Simulation summary

At the BEEF-vdW level, monoclinic Ni7Cu2 (space group C2/m, no. 12) (in the unit cell of Pd7Cu2) shows a density of states within about 0.2 eV of the Fermi level of 1.875 states/eV per atom, a spin polarisation near the Fermi level of -79.97 % and a largest spin moment on one atom of 0.696 μB.

At the DFT-r2SCAN level, Sn3GeO8 (space group C222) shows an electron effective mass of 0.25 electron masses.

At the SCAN level, Ge4SSeTe2 (space group R3m) (R3m order with 30% unlike pairs) shows an electron effective mass of 0.30 electron masses.

According to MS2, trigonal BaSrPt2O6 (space group P3m1, no. 156) has a hole mass (harmonic mean over directions) of 2.366 m_e.

At the optPBE-vdW level, monoclinic Mo2WIr3AlGe2 (space group Pm, no. 6) (remark: doubtful: it includes the strain energy of another functional's geometry) shows a formation energy of -0.03 eV per atom.

According to HSE06+D3, trigonal W2SSe2Te (space group P3m1, no. 156) (biaxial ε_∥ = -0.8%, (0001) plane) has a strain normal to the (0001) plane of 0.290 %.

According to DFT-r2SCAN, Zr2Nb3CrN6 (space group P3m1) (no spin) (remark: doubtful) has an energy relative to the ferromagnetic start of 797.5 meV per Cr atom.

According to MS1, orthorhombic C4H6I2N2Zn (space group Cmcm, no. 63) has an electron effective mass of 1.25 electron masses.

At the DFT (LDA) level, K2LiScBr6 (space group P4/mcc) shows a formation energy of -1.98 eV per atom.

At the DFT (LDA) level, Ga3Al3P4N2 (space group P3m1) (-2.4% biaxial strain in the (11-20) plane) shows a calculated band gap of 0.00 eV.

At the PET-OMAD-S (machine-learned potential) level, tetragonal Au2In4Sb (space group I4mm, no. 107) shows a volume of 22.7 Å³ per atom.

At the DFT-r2SCAN level, Ta5VAu2 (space group P-4m2) shows a density of states within about 0.2 eV of the Fermi level of 0.907 states/eV per atom, a spin polarisation near the Fermi level of 21.30 % and a largest spin moment on one atom of 1.485 μB.

According to DFT-HSE06, cubic Hf6GeSi (space group Pm-3, no. 200) has a Poisson's ratio (Hill average) of 0.313, a longitudinal speed of sound in a polycrystal of 3.928 km/s, a transverse speed of sound in a polycrystal of 2.050 km/s and an elastic Debye temperature of 252.0 K.

At the DFT-r2SCAN level, TaPCl (space group Cm) (+1% biaxial strain in the (001) plane) shows a calculated band gap of 0.00 eV.

At the TASK level, vacancy-ordered double perovskite Rb2SeBr6 (space group Fm-3m, no. 225) (-1.2% uniaxial strain parallel to [111]) shows a hole mass (harmonic mean over directions) of 2.180 m_e.

At the DFT-r2SCAN level, hexagonal LiYbGa (space group P-6m2, no. 187) shows a density of states within about 0.2 eV of the Fermi level of 0.612 states/eV per atom.

At the vdW-DF-cx level, anatase TiO2 (+2.25% shear deformation between [001] and [110]) shows an energy relative to the unstrained cell of 0.766 meV/atom and a shear stress of 0.938 GPa.

According to DFT-HSE06, monoclinic La6AgAuO12 (space group C2/m, no. 12) (biaxial ε_∥ = -4.5%, (001) plane) has a lattice constant a of 7.560 Å, a lattice constant b of 10.95 Å, a lattice constant c of 7.556 Å, a density of 7.414 g/cm³, a mean distance to the nearest neighbour of 2.150 Å and a shortest distance from Ag to its first shell of neighbours of 1.964 Å.

At the DFT-HSE06 level, orthorhombic CuCo5 (space group Cmmm, no. 65) (ε_biax = +2.25% in the (100) plane, all other strains zero) (remark: doubtful: the cells may be in different spin or electronic states, so their differences needn't come from the stated change) shows a density of states within about 0.2 eV of the Fermi level of 0.311 states/eV per atom, a spin polarisation near the Fermi level of -36.82 % and a largest spin moment on one atom of 2.141 μB.

According to r2SCAN+D3(BJ), rhombohedral TiSeHBr (space group R3m, no. 160) (in the unit cell of HfSeHBr) has a bulk modulus of 24 GPa.

At the TM level, monoclinic C3H9ClSi (space group P2_1/m, no. 11) (under 2 GPa) (remark: doubtful) shows a hole mass (harmonic mean over directions) of 1.680 m_e.

At the PET-OMAD-S (machine-learned potential) level, triclinic Zn2CdHg2Se2Te3 (space group P1, no. 1) (P1 chemical order, 54% hetero-pairs) shows an energy relative to the Cm order with 54% unlike pairs of 0.867 meV/atom.

According to HISS, HgCoC4N4Se4 (space group I-4) (+0.8% biaxial strain in the (001) plane) has an electron effective mass of 5.66 electron masses.

At the DFT-PBEsol level, orthorhombic TaW3Pt2 (space group Cmmm, no. 65) shows a calculated band gap of 0.00 eV.